Computed values

Within r2SCAN meta-GGA, TaNbCo4 in P63mc (no spin) is found to have a volume of 12 Å³ per atom.